The (111) surface plane of Cu$_{3}$O$_{2}$(O$_{2}$) [P2$_{1}$/c, no. 14] was studied in r2SCAN+U+rVV10, where its surface energy equals 1.32 J/m².

Within rev-vdW-DF2, Cu$_{2}$WTe$_{4}$ [I$\bar{4}$2m, no. 121] is found to have a density of 7.03 g/cm³ and an energy above competing phases of 57 meV/atom.

BaZrN$_{2}$ [P4/nmm, no. 129] was studied in r²SCAN, where its density equals 5.83 g/cm³, its energy above competing phases equals -136 meV/atom and its cohesive energy equals 5.85 eV/atom.

Within r²SCAN, the (10-12) surface of Lu3Ni7B2 [P63/mmc] (no spin) is found to have a work function of 3.79 eV.